Mo2W2TiTa in I4/mmm; HSE06 hybrid DFT; electronic DOS in a window of about ±0.4 eV centered on the Fermi energy 0.669 states/eV per atom; mixing energy relative to TaW3Mo2 and TaTi3Mo2 in the P4/mmm structure -19.62 meV per atom
Ag7Al in P4/mmm, Ge substituting for Al, 1 in 4; r2SCAN meta-GGA; electronic DOS in a window of about ±0.4 eV centered on the Fermi energy 0.280 states/eV per atom
Sc4MgZnGa2 in P4/mmm; r2SCAN meta-GGA; electronic DOS in a window of about ±0.4 eV centered on the Fermi energy 0.617 states/eV per atom; mixing energy relative to Sc2ZnGa and Sc2MgGa in the Fm-3m structure -0.915 meV per atom
Zr3Hf2C2N3 in Cm, neutral Zr antisite on the Hf site (next to 6 N), 30-atom cell; rev-vdW-DF2; electronic DOS in a window of about ±0.4 eV centered on the Fermi energy 0.231 states/eV per atom
ZnCu2GeTe2Se2 in Fmm2; vdW-DF3-opt2; electronic DOS in a window of about ±0.4 eV centered on the Fermi energy 0.191 states/eV per atom
Mo7V in R-3m; optPBE-vdW; electronic DOS in a window of about ±0.4 eV centered on the Fermi energy 0.595 states/eV per atom
dinickel boride in I4/mcm, Sb-for-Ni substitution, 1 in 16; AM05; electronic DOS in a window of about ±0.4 eV centered on the Fermi energy 0.509 states/eV per atom
InCuPtHf in F-43m, neutral missing Hf atom, 32-atom cell; HSE06 hybrid DFT; electronic DOS in a window of about ±0.4 eV centered on the Fermi energy 0.314 states/eV per atom
Zn3Au9La in P-1; r2SCAN meta-GGA; electronic DOS in a window of about ±0.4 eV centered on the Fermi energy 0.324 states/eV per atom
ordered Hf0.5Zr0.5NbSn in I4mm; r²SCAN+rVV10+SOC; electronic DOS in a window of about ±0.4 eV centered on the Fermi energy 0.551 states/eV per atom
Y6FeIn2 in P-62m; HSE06 hybrid DFT; electronic DOS in a window of about ±0.4 eV centered on the Fermi energy 0.641 states/eV per atom; DOS spin polarization near EF 17.01 %; max. atomic spin moment ms 2.946 μ_B
RhMoZr2 in Fm-3m, neutral Mo antisite on the Rh site, 32-atom cell; DFT (PBEsol) (remark: doubtful); electronic DOS in a window of about ±0.4 eV centered on the Fermi energy 0.851 states/eV per atom
Sc7Cl12 in R-3, Zr-for-Sc substitution (6-fold site), 1 in 14; vdW-DF-cx; electronic DOS in a window of about ±0.4 eV centered on the Fermi energy 0.672 states/eV per atom
WSi7C8 in Pm, N-for-C substitution (site 2 of 8), 1 in 16; rVV10; electronic DOS in a window of about ±0.4 eV centered on the Fermi energy 0.175 states/eV per atom
Nb2CN in Cmc21; r2SCAN meta-GGA; electronic DOS in a window of about ±0.4 eV centered on the Fermi energy 0.509 states/eV per atom
SrAg3Se3 in R-3, neutral B interstitial, 28-atom cell; mBEEF; electronic DOS in a window of about ±0.4 eV centered on the Fermi energy 0.308 states/eV per atom
TiNb2Se6, P-for-Se substitution (next to 1 Nb and 2 Ti) in a sheet, 1 in 18; r2SCAN meta-GGA; electronic DOS in a window of about ±0.4 eV centered on the Fermi energy 0.458 states/eV per atom
Nb6WCN6 in P3m1, Ta substituting for Nb (site 2 of 6), 5.56% Ta; r2SCAN meta-GGA; electronic DOS in a window of about ±0.4 eV centered on the Fermi energy 0.135 states/eV per atom
ordered Ge2.5Si1.5C3 in P1; r²SCAN+D3(BJ)-ATM; electronic DOS in a window of about ±0.4 eV centered on the Fermi energy 0.102 states/eV per atom
ordered In0.8Ga0.2Te0.8Se0.2 in Imm2, neutral In antisite on the Te site (site 2 of 4), 30-atom cell; HSE06 hybrid DFT; electronic DOS in a window of about ±0.4 eV centered on the Fermi energy 0.316 states/eV per atom
Al9FeMg3Si5 in P31m, As-for-Si substitution (site 2 of 2), 1 in 15; DFT-LDA; electronic DOS in a window of about ±0.4 eV centered on the Fermi energy 0.262 states/eV per atom
TaSnS4 in P21/m; r²SCAN+D3(BJ); electronic DOS in a window of about ±0.4 eV centered on the Fermi energy 0.251 states/eV per atom
Cr2GaN in P63/mmc, Al substituting for Cr, 1 in 16; DFT (PBEsol) (remark: doubtful: the cells may be in different spin or electronic states, so their differences needn't come from the stated change); electronic DOS in a window of about ±0.4 eV centered on the Fermi energy 0.778 states/eV per atom; DOS spin polarization near EF 5.50 %; total spin magnetic moment of the cell 9.214 μ_B; max. atomic spin moment ms 1.346 μ_B
Y2TaPd9 in P4/mmm; optB88-vdW; electronic DOS in a window of about ±0.4 eV centered on the Fermi energy 0.185 states/eV per atom
Ti3Pt in Pm-3n, Ir substituting for Pt, 25% Ir; DFT-LDA; electronic DOS in a window of about ±0.4 eV centered on the Fermi energy 1.198 states/eV per atom
Mg3YZn3 in P63/m; N12-SX; electronic DOS in a window of about ±0.4 eV centered on the Fermi energy 0.276 states/eV per atom
WTa2N3 in P-6m2, neutral missing W atom, 24-atom cell; MS-PBEl; electronic DOS in a window of about ±0.4 eV centered on the Fermi energy 0.271 states/eV per atom
ScFeAl5 in P4/mmm, Os substituting for Fe, 1 in 4; DFT-LDA; electronic DOS in a window of about ±0.4 eV centered on the Fermi energy 0.416 states/eV per atom
Ir2Mo in I41/amd; r²SCAN+SOC; electronic DOS in a window of about ±0.4 eV centered on the Fermi energy 0.686 states/eV per atom
rocksalt zirconium monocarbide in Fm-3m, Gd-for-Zr substitution, 1 in 16; HSE06 hybrid DFT; electronic DOS in a window of about ±0.4 eV centered on the Fermi energy 0.136 states/eV per atom; DOS spin polarization near EF 0.54 %; total spin magnetic moment of the cell 6.939 μ_B; max. atomic spin moment ms 6.962 μ_B
Nb4InGaB2 in P-6m2, Ge substituting for In, 1 in 4; r2SCAN meta-GGA; electronic DOS in a window of about ±0.4 eV centered on the Fermi energy 0.316 states/eV per atom
Mo4TaN5 in Amm2, neutral missing N atom (site 2 of 5), 50-atom cell; HSEsol; electronic DOS in a window of about ±0.4 eV centered on the Fermi energy 0.387 states/eV per atom